Calculated properties

Formula & Case & Method & Remark & Result \\
\hline
pristine Ir(111) & C atom (in C6H18N3Sn; bonded to 3 H and N; one of 6 alike) of reacted Sn(NMe2)4 (split into C6H18N3Sn (on Ir) and C2H6N (on Ir)), coverage 0.98 per nm² & RPBE ΔSCF on r2SCAN+rVV10 geometries & not checked against measurements; other products may be lower & C 1s core-electron binding energy shift (ΔCEBE) relative to C attached to 3 H and one N in gaseous TDMASn, corrected by adding the work function of the surface without adsorbates -0.26 eV \\
hydroxyl-covered monoclinic HfO$_2$($\bar{1}$11) with OH densities of 2.3 nm⁻² (terminal) and 2.3 nm⁻² (bridging) & C atom (in C5H9O2; bonded to 2 O and C) of reacted tBuCOOH (split into C5H9O2 (on Hf) and H (on O)), coverage 0.76 per nm² & HSE06 ΔSCF on r2SCAN+rVV10 geometries & not checked against measurements; other products may be lower; less sure, as electrons probably drifted into a level that the hole pulls down & core-level C 1s binding-energy shift (relative to C bonded to 2 O and C in gaseous tBuCOOH) -0.98 eV \\
amorphous SiO$_2$ with 4.1 Si-CH$_3$ groups/nm² & C atom (in a molecule with no bond to the surface; bonded to 3 H and C; 3.5 Å above the adsorbate-free surface's top heavy atom; one of 2 alike) of intact adsorbed (3-aminopropyl)triethoxysilane, coverage 0.69 per nm² & r2SCAN ΔSCF on r2SCAN+rVV10 geometries & not checked against measurements; one small patch, and a learned potential made the glass & core-level C 1s binding-energy shift (relative to C bonded to 3 H and C in gaseous APTES) -0.08 eV; initial-state part of the C 1s shift (relative to C bonded to 3 H and C in gaseous APTES) 0.40 eV; final-state (screening) part of the C 1s shift (relative to C bonded to 3 H and C in gaseous APTES) -0.48 eV \\
Si(100)-p(2×2) (clean, buckled dimers) & C atom (bonded to 3 H and C; C-C 1.53 Å; one of 2 alike) of intact adsorbed GaEt3, coverage 0.85 per nm² & PBEsol ΔSCF on r2SCAN+rVV10 geometries & not checked against measurements; at best metastable, as a reacted form is lower & C 1s BE shift from TEGa vapor (reference atom: C bonded to 3 H and C) -1.44 eV \\
p(2×1)-O/Mo(110) (0.5 ML, threefold hollow) & C atom (bonded to 3 H and Al; one of 2 alike) of intact adsorbed AlMe2(OiPr), coverage 0.89 per nm² & RPBE ΔSCF on r2SCAN+rVV10 geometries & not checked against measurements; at best metastable, as a reacted form is lower; the hole is probably overscreened in this small cell & C 1s binding energy shift relative to C bonded to 3 H and Al in gas-phase dimethylaluminum isopropoxide, after adding the work function of the adsorbate-free surface -1.15 eV \\
hydroxylated wurtzite ZnO(0001), with 5.6 bridging OH per nm² & C atom (in C2H5O3Zn; bonded to 2 H, C and Zn) of the adsorbed product of the step O-ZnEt* + O3 → O-Zn(CH2CH2-OOOH)* (earlier: ZnEt2 binds at O-H and loses Et as C2H6), coverage 0.92 per nm² & PBEsol ΔSCF on r2SCAN+rVV10 geometries & not checked against measurements; the slab has an unscreened polarization field; the product may have lower forms & core-level C 1s binding-energy shift (relative to C bonded to 2 H, C and Zn in gaseous ZnEt2) -2.08 eV \\
nitrided SiO$_2$ on the (0001) and (000-1) faces of 4H-SiC & C atom (bonded to 4 Si at 1.72 to 1.85 Å; 7.1 Å from the defect's centre; 1.8 Å into the 4H-SiC from the interface at the Si face (0001) of 4H-SiC) at interstitial H (charge -1; 5.3 Å into the amorphous SiO2 from the interface at the Si face (0001) of 4H-SiC) in a stack & HSE06 ΔSCF & atoms' shifts narrowly missed their lab check; one small model of the interface; atoms move off their sites & C 1s XPS chemical shift from the mean binding energy in the defect-free 4H-SiC interior -1.56 eV \\
pristine Cu(111) & C atom (bonded to 2 H, C and Ga; one of 3 alike) of intact adsorbed GaEt3, coverage 1.14 per nm² & PBEsol ΔSCF on r2SCAN+rVV10 geometries & not checked against measurements & core-level C 1s binding-energy shift (relative to C bonded to 2 H, C and Ga in gaseous GaEt3, after adding the adsorbate-free surface's work function) -1.61 eV \\
clean C54-TiSi$_2$(001) & C atom (bonded to 3 F and C; C-F 1.32 to 1.41 Å, C-C 1.52 Å) of intact adsorbed hexafluoroacetylacetone (enol), coverage 0.64 per nm² & r2SCAN ΔSCF on r2SCAN+rVV10 geometries & not checked against measurements; the thin slab distorts; the surface is metastable, as it has a lower form & core-level C 1s binding-energy shift (relative to C bonded to 3 F and C in gaseous Hhfac, 1.34, 1.34, 1.34 and 1.52 Å from its heavy neighbours, after adding the adsorbate-free surface's work function) -3.04 eV; initial-state part of the C 1s shift (relative to C bonded to 3 F and C in gaseous Hhfac, 1.34, 1.34, 1.34 and 1.52 Å from its heavy neighbours, after adding the adsorbate-free surface's work function) -0.27 eV; final-state (screening) part of the C 1s shift (relative to C bonded to 3 F and C in gaseous Hhfac, 1.34, 1.34, 1.34 and 1.52 Å from its heavy neighbours, after adding the adsorbate-free surface's work function) -2.77 eV \\
amorphous Al2O3 with 7.2 OH per nm² & C atom (bonded to 2 H and 2 C) of intact adsorbed EtCOOH, coverage 0.90 per nm² & r2SCAN ΔSCF on r2SCAN+rVV10 geometries & not checked against measurements; one small patch, and a learned potential made the glass; the surface is metastable, as it has a lower form & core-level C 1s binding-energy shift (relative to C bonded to 2 H and 2 C in gaseous EtCOOH) -0.26 eV; initial-state part of the C 1s shift (relative to C bonded to 2 H and 2 C in gaseous EtCOOH) 0.54 eV; final-state (screening) part of the C 1s shift (relative to C bonded to 2 H and 2 C in gaseous EtCOOH) -0.80 eV \\
bare AlN (10$\bar{1}$0) substrate & C atom (bonded to H, O and 2 C) of intact adsorbed iPrOH, coverage 1.08 per nm² & PBEsol ΔSCF on r2SCAN+rVV10 geometries & not checked against measurements; at best metastable, as a reacted form is lower & core-level C 1s binding-energy shift (relative to C bonded to H, O and 2 C in gaseous iPrOH) -0.07 eV \\
bare RuAl(110) & C atom (in C2H6N; bonded to 3 H and N, and to Ru of the surface) of reacted Sn(NMe2)4 (split into C6H18N3Sn (on Al and Ru) and C2H6N (on Al and Ru)), coverage 1.00 per nm² & r2SCAN ΔSCF on r2SCAN+rVV10 geometries & not checked against measurements; other products may be lower & C 1s core-electron binding energy shift (ΔCEBE) relative to C attached to 3 H and one N in gaseous TDMASn, corrected by adding the work function of the surface without adsorbates -0.91 eV; carbon 1s binding-energy shift due to initial-state effects, relative to C bonded to 3 H and N in an isolated TDMASn molecule, aligned to vacuum by adding the adsorbate-free slab's work function 1.79 eV; final-state (screening) part of the C 1s shift (relative to C bonded to 3 H and N in gaseous Sn(NMe2)4, after adding the adsorbate-free surface's work function) -2.70 eV \\
pristine W(110) & C atom (in C6H6N; bonded to N and 2 C, and to W of the surface) of the adsorbed product of the step aniline → NHPh* + H* (aniline dissociates at a bond to H), coverage 0.88 per nm² & r2SCAN ΔSCF on r2SCAN+rVV10 geometries & not checked against measurements; the product may have lower forms & core-level C 1s binding-energy shift (relative to C bonded to N and 2 C in gaseous aniline, after adding the adsorbate-free surface's work function) -1.08 eV; initial-state part of the C 1s shift (relative to C bonded to N and 2 C in gaseous aniline, after adding the adsorbate-free surface's work function) 2.03 eV; final-state (screening) part of the C 1s shift (relative to C bonded to N and 2 C in gaseous aniline, after adding the adsorbate-free surface's work function) -3.11 eV \\
bare CoSi2(111), ending in a Si-Co-Si trilayer & C atom (bonded to O, and to Co of the surface) of intact adsorbed CO, coverage 0.91 per nm² & PBEsol ΔSCF on r2SCAN+rVV10 geometries & not checked against measurements & C 1s XPS chemical shift referenced to C bonded to O in the free CO molecule after addition of the adsorbate-free surface's work function -5.14 eV \\
pristine Rh(111) & C atom (in C2H5S; bonded to 3 H and C) of reacted EtSH (split into C2H5S (on Rh) and H (on Rh)), coverage 1.01 per nm² & PBEsol ΔSCF on r2SCAN+rVV10 geometries & not checked against measurements; other products may be lower & core-level C 1s binding-energy shift (relative to C bonded to 3 H and C in gaseous EtSH, after adding the adsorbate-free surface's work function) -0.83 eV \\
4H-silicon carbide & (Si$_{\mathrm{C}}$–N$_{\mathrm{i}}$) defect complex, 4H polytype, charge +1, on the C site with 4 Si at 1.88 to 1.90 Å, atom: C with 5 Si at 1.95 to 2.10 Å, 2.1 Å from the defect & r2SCAN ΔSCF & such values missed their lab check & ΔE$_B$(C 1s) relative to the same site in the perfect lattice 1.62 eV; C 1s BE shift referenced to the mean over C sites in the pristine host 1.59 eV; initial-state C 1s binding-energy shift with respect to the corresponding site in the pristine crystal 1.90 eV; final-state relaxation contribution to the C 1s BE shift from the perfect-lattice value at the same site -0.28 eV \\
bare NiAl (110) substrate & C atom (bonded to O and 2 C, and to Ni of the surface; one of 2 alike) of intact adsorbed hexafluoroacetylacetone (enol), coverage 1.08 per nm² & PBEsol ΔSCF on r2SCAN+rVV10 geometries & not checked against measurements & core-level C 1s binding-energy shift (relative to C bonded to O and 2 C in gaseous Hhfac, 1.31, 1.36 and 1.52 Å from its heavy neighbours, after adding the adsorbate-free surface's work function) -3.45 eV \\
Ru(0001), with a quarter layer of O in hcp hollows (2×2) & C atom (bonded to H, O and C, and to Ru of the surface) of intact adsorbed benzaldehyde, coverage 0.99 per nm² & r2SCAN ΔSCF on r2SCAN+rVV10 geometries & not checked against measurements; a bond of the surface opens & core-level C 1s binding-energy shift (relative to C bonded to H, O and C in gaseous benzaldehyde, after adding the adsorbate-free surface's work function) -2.65 eV; initial-state part of the C 1s shift (relative to C bonded to H, O and C in gaseous benzaldehyde, after adding the adsorbate-free surface's work function) 0.77 eV; final-state (screening) part of the C 1s shift (relative to C bonded to H, O and C in gaseous benzaldehyde, after adding the adsorbate-free surface's work function) -3.42 eV \\
bare β-Si3N4(0001) & C atom (in C2H5O; bonded to 3 H and C) of reacted EtOH (split into C2H5O (on Si) and H (on N)), coverage 0.67 per nm² & r2SCAN ΔSCF on r2SCAN+rVV10 geometries & not checked against measurements; the surface is metastable, as it has a lower form; other products may be lower & core-level C 1s binding-energy shift (relative to C bonded to 3 H and C in gaseous EtOH) -0.78 eV; initial-state part of the C 1s shift (relative to C bonded to 3 H and C in gaseous EtOH) 0.25 eV; final-state (screening) part of the C 1s shift (relative to C bonded to 3 H and C in gaseous EtOH) -1.03 eV \\
cubic boron nitride & (C$_{\mathrm{N}}$–H$_{\mathrm{i}}$) defect complex, charge 0, atom: C with 1 H at 1.07 Å and 4 B at 1.56 to 1.69 Å, part of the defect & HSE06 ΔSCF on r2SCAN geometries & such values missed their lab check & C 1s core-level shift with respect to C_N in the -1 charge state 2.87 eV \\
bare amorphous InGaZnO4 & C atom (in C2H5; bonded to 2 H and C, and to Ga of the surface) of reacted AlEt3 (split into C4H10Al (on O) and C2H5 (on Ga)), coverage 0.86 per nm² & HSE06 ΔSCF on r2SCAN+rVV10 geometries & not checked against measurements; one small patch, and a learned potential made the glass; other products may be lower & C 1s binding energy shift relative to C bonded to 2 H, C and Al in gas-phase triethylaluminum 0.39 eV \\
pristine Co(0001) & C atom (bonded to H and 2 C, and to Co of the surface; one of 3 alike) of intact adsorbed benzene, coverage 1.19 per nm² & PBEsol ΔSCF on r2SCAN+rVV10 geometries & not checked against measurements & core-level C 1s binding-energy shift (relative to C bonded to H and 2 C in gaseous C6H6, after adding the adsorbate-free surface's work function) -0.98 eV \\
adsorbate-free cubic-phase TaN(100) with structural distortion & C atom (bonded to 2 H, C and S) of intact adsorbed EtSH, coverage 0.65 per nm² & r2SCAN ΔSCF on r2SCAN+rVV10 geometries & not checked against measurements; the thin slab distorts; the surface is metastable, as it has a lower form; the slab is probably too thin, so it may be 0.4 eV off & core-level C 1s binding-energy shift (relative to C bonded to 2 H, C and S in gaseous EtSH, after adding the adsorbate-free surface's work function) -1.95 eV; initial-state part of the C 1s shift (relative to C bonded to 2 H, C and S in gaseous EtSH, after adding the adsorbate-free surface's work function) 0.82 eV; final-state (screening) part of the C 1s shift (relative to C bonded to 2 H, C and S in gaseous EtSH, after adding the adsorbate-free surface's work function) -2.77 eV \\